1. aqueous cleavage of the Al-O bond of Al(OH)2(H2O)-OSi(OH)3 (a cluster model of a silicate of Al) by HF2⁻ with NH4⁺, via initial addition of the incoming ligand to the metal, 1 M etchant as a preformed complex, 3 added explicit waters: ωB97M-V/C-PCM//B3LYP-D4 (remark: this method missed its lab check; the change with temperature is unreliable; the metal has fewer neighbors than in many solids, so may react far more easily than its film; the metal may hold too few waters; ωB97M-V's barriers on metals are below measured ones; forms with a further bridge, which can be much lower, were left out) log10 k (Eyring, per bond, k in s⁻¹, 80 °C, 1 M preassociated etchant) 3.0